With r2SCAN+D3(BJ), we obtain for CuScTe2 [P-4m2] a cell volume per atom of 29.1 Å³ per atom.
Calculations on Ba4ZrTaRu2O12 [R-3m] (+0.5% biaxial strain parallel to (0001)) with r2SCAN+D3(BJ) yield a DOS within ~0.4 eV of E_F of 0.224 states/eV per atom, a spin polarization ratio near the Fermi energy of -99.18 % and a highest spin magnetic moment among all atomic sites of 0.952 Bohr magnetons.
With GGA-PBEsol, we obtain for W5Ni [Cmmm] a lowest optical phonon frequency at Γ (imaginary shown as negative) of 66.16 cm^-1.
Calculations on Bi3SbV4O16 [P2] with revM06 yield a computed E_gap of 4.86 eV.
Calculations on YGeSi [Cmcm] with GGA-PBEsol yield a DOS within ~0.2 eV of E_F of 0.427 states/eV per atom, an isotropic shear modulus μ (Hill approximation) of 53.45 GPa, a VRH-averaged elastic modulus E of 132.2 GPa, a ν_H of 0.237, a polycrystalline longitudinal elastic wave velocity v_l of 5.440 km/s and a polycrystalline transverse sound velocity of 3.196 km/s.
Calculations on Ti3TaCo4 [R-3m] with EAM (force field) yield an isotropic shear modulus μ (Hill approximation) of 28.36 GPa, a VRH-averaged elastic modulus E of 79.70 GPa, an elastic constant C11 of 229.5 GPa, an elastic constant C12 of 110.5 GPa, an elastic constant C13 of 80.05 GPa and an elastic constant C33 of 261.1 GPa.
Calculations on RhCo2Ir2Al5 [P4/mmm] (lattice fixed to that of RhCo2Ni2Al5) with r²SCAN yield a polycrystalline transverse sound velocity of 3.840 km/s and a Debye temperature from elastic wave velocities of 557.6 K.
Calculations on CdSnZn2Te4 [I-4] (+1.5% biaxial strain parallel to (001)) with HSE yield a cell length a of 6.678 Å, a unit cell dimension c of 12.41 Å, a density ρ of 5.234 g cm⁻³, a nearest-neighbor distance averaged over all atoms of 2.752 Å, a minimum distance from Cd to its nearest neighbors of 2.883 Å and a longest center-to-vertex distance in the Cd coordination polyhedron of 2.883 Å.
Calculations on Ru2CuAl6 [C2/m] (C2/m order) with r²SCAN yield a cell volume per atom of 16.4 Å³ per atom.
With HSE12s, we obtain for C6H18I2N2Pd [C2/m] a computed minimum direct band gap of 3.025 eV.
With PET-OMat-S (machine-learned potential), we obtain for Sn5SSe3Te [R3m] an E_f of -0.40 eV/atom.
Calculations on LaTaSbO6 [P312] (lattice fixed to that of LaRuSbO6) with GGA-PBEsol yield a DOS within ~0.2 eV of E_F of 0.460 states/eV per atom, an isotropic shear modulus μ (Hill approximation) of 46.17 GPa, a VRH-averaged elastic modulus E of 126.5 GPa, an elastic constant C11 of 274.7 GPa, an elastic constant C12 of 187.4 GPa and an elastic constant C13 of 118.1 GPa.
Calculations on Mg3Nb2O8 [C2/m] (-3% strain applied along the [100] axis) with GGA-PBEsol yield a computed minimum direct band gap of 4.456 eV.
Calculations on VRe [Imma] with DFT-LDA yield a cell volume per atom of 13.4 Å³ per atom.
Calculations on Ca2ZrSnO6 [Pm] with SevenNet-l3i5 (machine-learned potential) yield a cell volume per atom of 14.3 Å³ per atom.
With HSE, we obtain for BaSrAg2Te2F2 [P4mm] a computed minimum direct band gap of 2.288 eV.